Calculated properties

Within r2SCAN, ordered PdSe₀.₇₅S₁.₂₅ (space group R3) (-1.6% biaxial strain in the (0001) plane) is found to have a DOS within ~0.4 eV of E_F of 0.563 states/eV per atom, an E_strain of 4.127 meV/atom and an average in-plane normal stress (+ tensile, − compressive) of -2.232 GPa.